Au₃Cu₃Ga₂ [Pmmm]
functional: HSE
remark: doubtful: it relaxed to a cell whose proportions differ from the given one's by over 8%
E_f: -0.14 eV atom⁻¹

Li2MgSnTe4 [I-4]
functional: GGA-PBEsol
E_f: -0.61 eV atom⁻¹

NbV₂Si₆ [C222]
functional: r²SCAN
E_f: -0.46 eV atom⁻¹

Ir₃Co₄Pt [P4mm]
functional: r²SCAN
remark: doubtful
E_f: 0.05 eV atom⁻¹